Relaxed structures from a DFT study of atomic O adsorbed on Ru(0001) precovered with 2.9 C2H5 per nm²

They can include metastable forms and reference structures, such as a clean host or a free molecule. Learned potentials proposed many of the starting structures, and made any amorphous part.

A slab (C6H15Ru64), relaxed in rev-vdW-DF2 with the first 32 atoms held:
85
Lattice="10.8425 0 0 -5.4212 9.3898 0 0 0 25" pbc="T T F"
Ru 0 1.565 6
Ru 2.711 1.565 6
Ru 5.421 1.565 6
Ru 8.132 1.565 6
Ru -1.355 3.912 6
Ru 1.355 3.912 6
Ru 4.066 3.912 6
Ru 6.777 3.912 6
Ru -2.711 6.26 6
Ru 0 6.26 6
Ru 2.711 6.26 6
Ru 5.421 6.26 6
Ru -4.066 8.607 6
Ru -1.355 8.607 6
Ru 1.355 8.607 6
Ru 4.066 8.607 6
Ru 1.355 0.783 8.138
Ru 4.066 0.783 8.138
Ru 6.777 0.783 8.138
Ru 9.487 0.783 8.138
Ru 0 3.13 8.138
Ru 2.711 3.13 8.138
Ru 5.421 3.13 8.138
Ru 8.132 3.13 8.138
Ru -1.355 5.477 8.138
Ru 1.355 5.477 8.138
Ru 4.066 5.477 8.138
Ru 6.777 5.477 8.138
Ru -2.711 7.825 8.138
Ru 0 7.825 8.138
Ru 2.711 7.825 8.138
Ru 5.421 7.825 8.138
Ru 0.001 1.562 10.255
Ru 2.713 1.559 10.264
Ru 5.424 1.571 10.266
Ru 8.143 1.558 10.269
Ru -1.335 3.896 10.27
Ru 1.345 3.901 10.271
Ru 4.084 3.906 10.268
Ru 6.78 3.909 10.256
Ru 5.429 6.249 10.269
Ru -2.706 6.273 10.276
Ru 0.008 6.262 10.264
Ru 2.716 6.261 10.273
Ru -4.047 8.593 10.269
Ru -1.35 8.599 10.253
Ru 1.359 8.601 10.277
Ru 4.061 8.607 10.273
Ru 4.078 0.734 12.305
Ru 1.34 0.806 12.325
Ru 6.773 0.768 12.322
Ru 9.464 0.783 12.321
Ru 8.091 3.102 12.323
Ru 2.736 3.151 12.347
Ru 6.767 5.44 12.302
Ru 1.385 5.511 12.31
Ru 4.057 5.503 12.323
Ru -0.001 7.836 12.323
Ru 2.688 7.841 12.333
Ru 5.356 3.121 12.4
Ru -0.055 3.183 12.398
Ru -1.352 5.453 12.352
Ru -2.777 7.841 12.399
Ru 5.437 7.837 12.356
H 3.053 2.999 14.245
C -0.639 4.166 14.245
H -1.072 5.251 14.243
C -3.933 7.956 14.242
C 4.213 3.112 14.25
H 5.773 7.716 14.268
H 1.32 0.786 14.461
H 8.264 3.17 14.631
H 4.176 5.275 14.688
H 4.498 2.17 14.753
H 0.316 4.352 14.77
H -3.543 7.096 14.816
C -3.753 9.26 15.017
C -1.591 3.346 15.12
C 4.499 4.316 15.151
H 2.724 0.04 15.271
H -1.172 2.354 15.341
H 5.576 4.407 15.356
H -4.355 9.277 15.946
H -1.814 3.858 16.075
H 3.962 4.244 16.115

A slab (C6H15Ru64), relaxed in rev-vdW-DF2 with the first 32 atoms held:
85
Lattice="10.8425 0 0 -5.4212 9.3898 0 0 0 25" pbc="T T F"
Ru 0 1.565 6
Ru 2.711 1.565 6
Ru 5.421 1.565 6
Ru 8.132 1.565 6
Ru -1.355 3.912 6
Ru 1.355 3.912 6
Ru 4.066 3.912 6
Ru 6.777 3.912 6
Ru -2.711 6.26 6
Ru 0 6.26 6
Ru 2.711 6.26 6
Ru 5.421 6.26 6
Ru -4.066 8.607 6
Ru -1.355 8.607 6
Ru 1.355 8.607 6
Ru 4.066 8.607 6
Ru 1.355 0.783 8.138
Ru 4.066 0.783 8.138
Ru 6.777 0.783 8.138
Ru 9.487 0.783 8.138
Ru 0 3.13 8.138
Ru 2.711 3.13 8.138
Ru 5.421 3.13 8.138
Ru 8.132 3.13 8.138
Ru -1.355 5.477 8.138
Ru 1.355 5.477 8.138
Ru 4.066 5.477 8.138
Ru 6.777 5.477 8.138
Ru -2.711 7.825 8.138
Ru 0 7.825 8.138
Ru 2.711 7.825 8.138
Ru 5.421 7.825 8.138
Ru 0.002 6.254 10.241
Ru -4.058 8.611 10.244
Ru 8.131 1.548 10.275
Ru 0.004 1.563 10.262
Ru 2.711 1.563 10.265
Ru 5.433 1.559 10.27
Ru -1.341 3.916 10.269
Ru 1.351 3.901 10.272
Ru 4.071 3.909 10.273
Ru 6.77 3.906 10.259
Ru -2.69 6.258 10.273
Ru 2.725 6.252 10.269
Ru 5.41 6.255 10.282
Ru -1.358 8.6 10.284
Ru 1.368 8.606 10.275
Ru 4.073 8.607 10.258
Ru 4.085 0.814 12.319
Ru 6.772 0.796 12.331
Ru 9.46 0.782 12.316
Ru 0.022 3.081 12.324
Ru 2.707 3.111 12.327
Ru 5.383 3.103 12.328
Ru 8.144 3.121 12.343
Ru 4.068 5.442 12.331
Ru 1.358 5.465 12.342
Ru 6.775 5.459 12.335
Ru 0.01 7.832 12.338
Ru 5.403 7.836 12.344
Ru 1.342 0.761 12.397
Ru -1.424 5.413 12.364
Ru 2.646 7.78 12.377
Ru -2.724 7.857 12.353
C -2.587 4.742 14.079
C 1.453 7.1 14.071
C -4.087 8.756 14.061
H 8.065 3.611 14.244
H 7.19 5.17 14.242
H 1.278 5.963 14.23
H 0.382 7.52 14.23
H -3.176 8.037 14.214
H 5.858 8.028 14.216
C -1.801 5.169 15.334
H -1.641 6.258 15.345
C 2.22 7.539 15.334
H 2.347 8.63 15.348
C 1.336 0.21 15.35
H 0.444 0.852 15.386
H 2.222 0.859 15.383
H -0.815 4.68 15.352
H 3.218 7.079 15.354
H 1.68 7.237 16.249
H -4.082 8.955 16.247
H -2.34 4.889 16.256

A slab (C6H15Ru64), relaxed in rev-vdW-DF2 with the first 32 atoms held:
85
Lattice="10.8425 0 0 -5.4212 9.3898 0 0 0 25" pbc="T T F"
Ru 0 1.565 6
Ru 2.711 1.565 6
Ru 5.421 1.565 6
Ru 8.132 1.565 6
Ru -1.355 3.912 6
Ru 1.355 3.912 6
Ru 4.066 3.912 6
Ru 6.777 3.912 6
Ru -2.711 6.26 6
Ru 0 6.26 6
Ru 2.711 6.26 6
Ru 5.421 6.26 6
Ru -4.066 8.607 6
Ru -1.355 8.607 6
Ru 1.355 8.607 6
Ru 4.066 8.607 6
Ru 1.355 0.783 8.138
Ru 4.066 0.783 8.138
Ru 6.777 0.783 8.138
Ru 9.487 0.783 8.138
Ru 0 3.13 8.138
Ru 2.711 3.13 8.138
Ru 5.421 3.13 8.138
Ru 8.132 3.13 8.138
Ru -1.355 5.477 8.138
Ru 1.355 5.477 8.138
Ru 4.066 5.477 8.138
Ru 6.777 5.477 8.138
Ru -2.711 7.825 8.138
Ru 0 7.825 8.138
Ru 2.711 7.825 8.138
Ru 5.421 7.825 8.138
Ru 0.007 1.563 10.263
Ru 2.713 1.565 10.275
Ru 5.426 1.561 10.267
Ru 8.134 1.572 10.281
Ru -1.352 3.909 10.252
Ru 1.362 3.905 10.281
Ru 4.063 3.903 10.278
Ru 6.791 3.899 10.263
Ru -2.701 6.26 10.261
Ru 0.001 6.262 10.26
Ru 2.716 6.251 10.265
Ru 5.424 6.266 10.272
Ru -4.063 8.601 10.255
Ru -1.341 8.601 10.274
Ru 1.35 8.595 10.268
Ru 4.088 8.595 10.263
Ru 1.367 0.784 12.323
Ru 4.037 0.782 12.323
Ru 6.767 0.76 12.307
Ru 9.498 0.811 12.33
Ru -0.007 3.147 12.321
Ru 2.685 3.125 12.339
Ru 1.35 5.444 12.321
Ru 4.037 5.439 12.309
Ru -1.35 5.458 12.315
Ru 6.786 5.508 12.333
Ru -2.742 7.848 12.315
Ru 2.738 7.824 12.341
Ru 5.438 3.138 12.363
Ru 8.071 3.149 12.401
Ru -0.029 7.82 12.378
Ru 5.36 7.836 12.407
C 6.922 3.299 14.246
H 3.057 7.725 14.247
C 4.195 7.971 14.24
H 5.789 3.04 14.273
H 6.751 5.532 14.429
H 9.456 0.806 14.452
C -0.181 7.827 14.524
H 6.429 0.247 14.849
H 7.319 2.458 14.841
H 4.567 7.112 14.827
H -1.168 7.423 14.814
H 4.666 0.522 14.886
H 0.574 7.1 14.872
C 7.084 4.617 14.999
C 4.358 9.276 15.017
C 0.04 9.191 15.162
H -0.014 0.057 15.293
H -2.707 4.794 15.269
H 6.464 4.649 15.915
H 3.734 9.296 15.931
H 0.056 9.138 16.269

A slab (C6H15Ru64), relaxed in rev-vdW-DF2 with the first 32 atoms held:
85
Lattice="10.8425 0 0 -5.4212 9.3898 0 0 0 25" pbc="T T F"
Ru 0 1.565 6
Ru 2.711 1.565 6
Ru 5.421 1.565 6
Ru 8.132 1.565 6
Ru -1.355 3.912 6
Ru 1.355 3.912 6
Ru 4.066 3.912 6
Ru 6.777 3.912 6
Ru -2.711 6.26 6
Ru 0 6.26 6
Ru 2.711 6.26 6
Ru 5.421 6.26 6
Ru -4.066 8.607 6
Ru -1.355 8.607 6
Ru 1.355 8.607 6
Ru 4.066 8.607 6
Ru 1.355 0.783 8.138
Ru 4.066 0.783 8.138
Ru 6.777 0.783 8.138
Ru 9.487 0.783 8.138
Ru 0 3.13 8.138
Ru 2.711 3.13 8.138
Ru 5.421 3.13 8.138
Ru 8.132 3.13 8.138
Ru -1.355 5.477 8.138
Ru 1.355 5.477 8.138
Ru 4.066 5.477 8.138
Ru 6.777 5.477 8.138
Ru -2.711 7.825 8.138
Ru 0 7.825 8.138
Ru 2.711 7.825 8.138
Ru 5.421 7.825 8.138
Ru -4.069 8.598 10.242
Ru 0 1.566 10.277
Ru 2.713 1.575 10.283
Ru 5.428 1.577 10.261
Ru 8.146 1.564 10.255
Ru -1.351 3.902 10.272
Ru 1.366 3.918 10.271
Ru 4.076 3.907 10.273
Ru 6.786 3.897 10.27
Ru -2.7 6.27 10.265
Ru 0.014 6.259 10.257
Ru 2.711 6.258 10.27
Ru 5.419 6.267 10.274
Ru -1.342 8.593 10.27
Ru 1.357 8.594 10.271
Ru 4.078 8.606 10.264
Ru 4.087 0.796 12.333
Ru 6.793 0.772 12.337
Ru 9.475 0.817 12.323
Ru 0.027 3.124 12.325
Ru 2.713 3.17 12.334
Ru 5.388 3.155 12.324
Ru 6.762 5.441 12.332
Ru -1.332 5.468 12.334
Ru 1.37 5.495 12.332
Ru 4.056 5.481 12.329
Ru -2.734 7.835 12.341
Ru 2.755 7.809 12.322
Ru 1.33 0.788 12.352
Ru 8.161 3.208 12.381
Ru 0.031 7.905 12.374
Ru 5.435 7.862 12.391
C 8.152 4.558 14.086
C -4.188 8.538 14.064
C 0.036 9.258 14.082
H 1.428 0.281 14.231
H 4.559 0.582 14.242
H 6.347 0.597 14.238
H -1.808 5.291 14.239
H 7.24 5.255 14.236
H -3.109 8.1 14.203
C 8.165 3.675 15.349
C 0.06 8.373 15.344
H 7.278 3.026 15.374
H 9.057 3.033 15.362
H 5.768 7.02 15.366
H -0.813 7.705 15.367
H 0.962 7.745 15.353
C 5.929 8.108 15.354
H 4.944 8.591 15.41
H 8.166 4.294 16.264
H -4.333 8.389 16.251
H 0.051 8.989 16.262

A slab (C6H15ORu64), relaxed in rev-vdW-DF2 with the first 32 atoms held:
86
Lattice="10.8425 0 0 -5.4212 9.3898 0 0 0 22.5" pbc="T T F"
Ru 0 1.565 6
Ru 2.711 1.565 6
Ru 5.421 1.565 6
Ru 8.132 1.565 6
Ru -1.355 3.912 6
Ru 1.355 3.912 6
Ru 4.066 3.912 6
Ru 6.777 3.912 6
Ru -2.711 6.26 6
Ru 0 6.26 6
Ru 2.711 6.26 6
Ru 5.421 6.26 6
Ru -4.066 8.607 6
Ru -1.355 8.607 6
Ru 1.355 8.607 6
Ru 4.066 8.607 6
Ru 1.355 0.783 8.138
Ru 4.066 0.783 8.138
Ru 6.777 0.783 8.138
Ru 9.487 0.783 8.138
Ru 0 3.13 8.138
Ru 2.711 3.13 8.138
Ru 5.421 3.13 8.138
Ru 8.132 3.13 8.138
Ru -1.355 5.477 8.138
Ru 1.355 5.477 8.138
Ru 4.066 5.477 8.138
Ru 6.777 5.477 8.138
Ru -2.711 7.825 8.138
Ru 0 7.825 8.138
Ru 2.711 7.825 8.138
Ru 5.421 7.825 8.138
Ru 0.003 1.561 10.255
Ru 2.713 1.555 10.268
Ru 5.42 1.582 10.273
Ru 8.141 1.569 10.264
Ru -1.337 3.904 10.269
Ru 1.348 3.904 10.27
Ru 4.094 3.901 10.267
Ru 6.78 3.908 10.255
Ru -2.709 6.268 10.268
Ru 0.01 6.266 10.27
Ru 2.714 6.264 10.257
Ru 5.428 6.256 10.266
Ru -4.057 8.611 10.278
Ru -1.35 8.608 10.258
Ru 1.368 8.594 10.27
Ru 4.057 8.602 10.261
Ru 4.041 0.74 12.31
Ru 1.344 0.842 12.321
Ru 6.765 0.754 12.342
Ru 9.532 0.79 12.301
Ru 8.11 3.136 12.322
Ru -1.32 5.452 12.349
Ru 1.373 5.515 12.299
Ru 4.028 5.495 12.33
Ru -0.035 7.821 12.314
Ru 2.734 3.135 12.354
Ru -0.043 3.17 12.405
Ru 5.352 3.162 12.387
Ru 6.775 5.545 12.363
Ru -2.764 7.821 12.402
Ru 5.476 7.829 12.375
Ru 2.672 7.895 12.384
O 6.76 7.038 13.763
H 7.077 0.571 14.236
C 4.215 3.336 14.232
C -0.771 4.12 14.233
C 2.218 8.939 14.237
H 3.089 3.05 14.267
H -1.092 5.236 14.263
H 8.032 3.181 14.398
H 4.019 5.584 14.384
H 3.19 9.235 14.675
H 4.633 2.505 14.829
H 0.159 4.178 14.826
H 0.418 7.835 14.845
C -1.851 3.337 14.976
C 4.358 4.671 14.963
H 5.401 4.873 15.239
C 1.432 8.067 15.224
H 9.348 2.338 15.263
H 1.942 7.107 15.394
H -2.2 3.871 15.88
H 3.723 4.715 15.868
H 1.309 8.572 16.2
